amorphous InGaZnO4 (cooled at 3 K/ps), O atom (bonded to 1 In, 1 Ga and 1 Zn; 2.79 Å from the defect) at an O vacancy holding one H (charge +1; as H on metal; the missing O was bonded to 1 In, 1 Ga and 2 Zn; nearest metals Ga at 1.9 Å, Zn at 2.1 Å, Zn at 2.5 Å, In at 2.6 Å and Ga at 3.5 Å) by LAK on r²SCAN geometries (remark: such values missed their lab check; a learned potential made the glass) => C_Q(¹⁷O) 4.92 MHz